DFT results

Task: estimate the DFT-PBEsol result for a substitutional Cr impurity at the W site in WMo2 (space group P-3m1) (doped with 11.1% chromium).
Answer: density of states within about 0.4 eV of the Fermi energy 0.630 states/eV per atom

Q: What does DFT-PBE give for a neutral missing N atom (site 5 of 6) in InAl2N3 (space group Cm) (simulation box of 36 atoms)?
A: The avg. 1NN radial relaxation around the defect (+ outward, − inward) is 0.005 Å and the maximum change in position of a host atom is 0.273 Å.

Q: What does PBE+D3(BJ) give for a substitutional Cl impurity at the S site (site 2 of 3) in Ga4SeS3 (space group P3m1) (substitution level 1/12) (remark: doubtful: the moment doesn't fit the electron count, so bands are partly filled on this k-mesh)?
A: The theoretical largest spacing between adjacent energy levels near the Fermi level is 0.692 eV and the theoretical ε(lowest unoccupied) − ε(highest occupied) is 0.000 eV.

Q: What does PBEsol+D3(BJ) give for MgZn3O4 (space group P-43m)?
A: The GH is 23.45 GPa, the VRH Young's modulus is 66.44 GPa and the enthalpy of mixing ΔH_mix from the F-43m end members ZnO and MgO is -19.24 meV atom⁻¹.